Calculated properties

Formula & Case & Method & Remark & Interfacial Zr–Ru contact density (Zr in the film, Ru in the electrode) [per nm²] & Minimum distance between Zr in the film and Ru in the electrode [Å] & Average Zr(film)–Ru(electrode) contact distance [Å] & Interfacial Hf–Ru contact density (Hf in the film, Ru in the electrode) [per nm²] & Minimum distance between Hf in the film and Ru in the electrode [Å] & Average Hf(film)–Ru(electrode) contact distance [Å] \\
\hline
Pca2_1 Hf$_{0.5}$Zr$_{0.5}$O$_{2}$(001) ferroelectric capacitor with RuAl(110) top and bottom electrodes in short circuit & 8 cation planes thick, ordered alloy, CsCl-type RuAl strained to fit the film, abrupt single-domain model, polarization counted from cubic fluorite, with 1 O removed for each outermost cation at its top interface, polarized toward the top interface, at the interface that the polarization points toward & r2SCAN+rVV10 & not checked against measurements; the film reconstructed here & 8.8 & 2.48 & 2.95 & 7.6 & 2.54 & 2.82 \\